Ta2GaC MAX phase [P63/mmc] / r2SCAN / (1/ρ)(dρ/dT) at room temperature: 0.39 % per K / resistivity ρ at T = 77 K: 2.9 μΩ·cm / 8 nm wire resistivity at room temperature along the best of three axes: 25 μΩ·cm / current-weighted average electron MFP ⟨ℓ⟩ at room temperature: 7.3 nm / transport relaxation time τ$_{tr}$ (Drude model, 300 K): 10 fs / κ$_{el}$ at room temperature from the Wiedemann–Franz relation: 38 W/(m·K)
Sr$_{2}$CuRhO$_{6}$ [I4/m] / r2SCAN / mean phonon frequency ⟨ω⟩ for Sr atoms: 129 cm^-1 / mean phonon frequency ⟨ω⟩ for Cu atoms: 199 cm^-1 / mean phonon frequency ⟨ω⟩ for Rh atoms: 251 cm^-1 / mean phonon frequency ⟨ω⟩ for O atoms: 360 cm^-1